First-principles data

Nb2InC (P6_3/mmc), on the lattice of Hf2InC
functional: PBEsol
average nearest-neighbor distance ⟨d_NN⟩: 2.458 angstrom
mean distance d_avg of the 3 nearest atoms from the Nb site: 2.224 angstrom

FeZnSSe (Cm), +2.4% biaxial strain in the (001) plane, other dimensions held
functional: PBE
average nearest-neighbor distance ⟨d_NN⟩: 2.391 angstrom
minimum first-shell coordination distance d_min of S: 2.350 angstrom
longest S–neighbour distance in the first coordination sphere: 2.398 angstrom

SnTe2, sheet
functional: PBE
average nearest-neighbor distance ⟨d_NN⟩: 2.978 angstrom
thickness t measured between outermost atomic centres: 3.569 angstrom
cell length a: 4.129 angstrom
mean distance d_avg of the 3 nearest atoms from the Te site: 2.978 angstrom

HfZrN2Br2, sheet, +3% uniaxial strain in its plane, at right angles to a shortest lattice vector
functional: LDA
average nearest-neighbor distance ⟨d_NN⟩: 2.348 angstrom
thickness t measured between outermost atomic centres: 6.407 angstrom
minimum first-shell coordination distance d_min of Br: 2.815 angstrom
longest Br–neighbour distance in the first coordination sphere: 3.185 angstrom
resulting in-plane strain in the transverse direction: -1.175 %

Sn4S2SeTe (Pmm2), on the lattice of Pb4S2SeTe
functional: rev-vdW-DF2
average nearest-neighbor distance ⟨d_NN⟩: 2.708 angstrom
mean distance between the Sn site and its first-shell neighbors: 2.972 angstrom

HgCd2S2Se (P3m1), on the lattice of HgZn2S2Se
functional: PBEsol
average nearest-neighbor distance ⟨d_NN⟩: 2.417 angstrom
mean distance d_avg of the 4 nearest atoms from the Cd site: 2.445 angstrom

ordered Hf0.5Zr0.5N (Pmma), -3.6% biaxial strain in the (010) plane, other dimensions held
functional: r2SCAN
average nearest-neighbor distance ⟨d_NN⟩: 2.197 angstrom
minimum first-shell coordination distance d_min of Zr: 2.198 angstrom
longest Zr–neighbour distance in the first coordination sphere: 2.234 angstrom

CdO (Fm-3m), +1.6% uniaxial strain along [110], other dimensions held
functional: PBE
average nearest-neighbor distance ⟨d_NN⟩: 2.391 angstrom
minimum first-shell coordination distance d_min of O: 2.391 angstrom
longest O–neighbour distance in the first coordination sphere: 2.411 angstrom

ordered CdS0.5Se0.5, sheet
functional: PBEsol
average nearest-neighbor distance ⟨d_NN⟩: 2.670 angstrom
thickness t measured between outermost atomic centres: 3.138 angstrom
cell length a: 3.803 angstrom
mean distance between the Cd site and its first-shell neighbors: 2.714 angstrom

Rb6AuCuO2 (P-6m2), +3.6% biaxial strain in the (0001) plane, other dimensions held
functional: PBEsol
average nearest-neighbor distance ⟨d_NN⟩: 2.907 angstrom
minimum first-shell coordination distance d_min of Cu: 3.883 angstrom
longest Cu–neighbour distance in the first coordination sphere: 4.795 angstrom

ordered Mg0.25Zn0.75O (I-42m), +1.5% biaxial strain in the (100) plane, other dimensions held
functional: PBE
average nearest-neighbor distance ⟨d_NN⟩: 2.013 angstrom
minimum first-shell coordination distance d_min of O: 2.005 angstrom
longest O–neighbour distance in the first coordination sphere: 2.027 angstrom

P2Se3 (P2_1/c), +2.4% uniaxial strain along [100], other dimensions held
functional: PBE+D3(BJ)
average nearest-neighbor distance ⟨d_NN⟩: 2.304 angstrom
minimum first-shell coordination distance d_min of P: 2.294 angstrom
longest P–neighbour distance in the first coordination sphere: 2.354 angstrom